DFT results

| Formula | Symmetry | Case | Method | Remark | Result |
|---|---|---|---|---|---|
| stannic pyrophosphate (SnP2O7) | No. 176 | - | a calculation of effective masses (r²SCAN on HSE06's structure, without spin-orbit coupling) | - | electron DOS mass 0.64 mₑ; m*_DOS,h 17.16 mₑ; avg. mh* 15.30 mₑ; smallest vertical gap to the next band up among states near the conduction band edge 0.58 eV; smallest principal value of the conduction-band effective mass tensor 0.58 mₑ; largest principal value of the conduction-band effective mass tensor 0.70 mₑ |
| Ta2Ni2InGa | No. 115 | temperature: 300 | Boltzmann equation in the hybrid HSE06 | - | directionally averaged HSE06 κL at room temperature 13.4 W/m-K; lowest directional lattice thermal conductivity at room temperature from the Boltzmann transport equation with HSE06 12.16 W/m-K; κL anisotropy (max/min) at room temperature from the HSE06 phonon BTE 1.15; mean ratio of phonon linewidth to phonon frequency at room temperature from the Boltzmann equation with HSE06 force constants 0.63 %; κC/(κP + κC) at room temperature (phonon BTE, HSE06) 0.66 % |
| YMgGe | P-62m | - | DFT-r2SCAN | - | ΔHf -0.68 eV atom⁻¹ |
| LiAuGa2Te4 | P-4m2 | - | r²SCAN+rVV10 | - | net magnetization 0.00 μB per atom |
| SrThAsN | F-43m | - | r²SCAN+rVV10 | - | net magnetization 0.00 μB per atom |
| CaGeSeO6 | P-6c2 | (10-12) surface | DFT-r2SCAN | may be polar | surface energy σ 1.02 J m⁻² |
| W2Si3As3Se4 | No. 174 | temperature: 300 | r²SCAN+D4 | - | isotope-pure κph at room temperature, averaged over directions (BTE, r2SCAN) 47.87 W/m-K; τ_4ph⁻¹/τ_tot⁻¹ for heat-carrying modes (r2SCAN-BTE, T = 300 K) 7.4 %; mean free path above which phonons carry half of the heat at room temperature (Boltzmann transport, r²SCAN) 270.8 nm |
| Cu5CoGa2S8 | No. 119 | - | DFT-r2SCAN | - | mean atomic volume 18.0 Å^3/atom |
| CsInSb2As2 | No. 20 | - | DFT-HSE06 | - | calculated bandgap 1.52 eV |
| Cs3BaBiZrTe3 | No. 14 | temperature: 300 | DFT-r2SCAN | - | κph ∥ c (300 K, BTE, r2SCAN) 0.18 W/m-K |
| Ba2Pd2Au | No. 64 | spin-orbit: if heavy | Eliashberg theory (on r²SCAN's linear response, with PBEsol's spin-orbit correction) | - | Tc from the isotropic Eliashberg equations using r2SCAN with any SOC correction applied 1.2 K; r2SCAN superconducting critical temperature from the anisotropic Eliashberg equations with any spin–orbit coupling (SOC) correction applied 1.4 K; r2SCAN electron-phonon coupling constant λ including any spin-orbit correction 0.62; logarithmic average phonon frequency ω_log in r2SCAN, including any spin-orbit correction 6.5 meV; γ (r2SCAN, with SOC correction if any) 12.40 mJ/(mol K²); intrinsic London penetration depth from r²SCAN, with any correction for spin-orbit coupling 92 nm |
| In2Al2GeTe4 | No. 5 | temperature: 300 | r²SCAN+rVV10 | - | r2SCAN Boltzmann-transport lattice thermal conductivity κl along the best-conducting direction at room temperature 4.89 W/m-K; isotope-pure κph at room temperature, averaged over directions (BTE, r2SCAN) 4.35 W/m-K; τ_4ph⁻¹/τ_tot⁻¹ for heat-carrying modes (r2SCAN-BTE, T = 300 K) 8.0 %; mean free path above which phonons carry half of the heat at room temperature (Boltzmann transport, r²SCAN) 110.0 nm; r2SCAN phonon thermal conductivity in the a direction at room temperature from Boltzmann transport theory 4.71 W/m-K; component of the lattice thermal conductivity tensor along b at room temperature (DFT-r2SCAN, BTE) 3.80 W/m-K |
| Ac2O3 | C2/m | - | DFT-HSE06 | - | calculated bandgap 4.69 eV |
| Cu2SeS3 | No. 4 | - | r²SCAN+rVV10, for the best-conducting or the mean polarisation | - | lowest plasmon excitation energy (polarization-averaged or polarized along the best-conducting direction) 1.81 eV |
| HfTa9Nb2C6 | No. 157 | - | DFT-r2SCAN | - | energy relative to competing phases 16 meV atom⁻¹; electronic density of states at the Fermi level N(EF) 0.19 per eV per atom |
| BaCaSn2Te2O12 | No. 147 | - | DFT-r2SCAN | - | theoretical density 5.44 g/cc; energy relative to competing phases -2 meV atom⁻¹; cohesive energy Ec 4.68 eV atom⁻¹ |